Simulation summary

[ωB97X-D3(BJ)] gaseous SeH(NiPr2), name: (diisopropylamido)hydridoselenium: central atom–ligand distance d(Se–H) = 1.482 angstrom, Se–N distance = 1.820 angstrom, θ_H-Se-N = 101 deg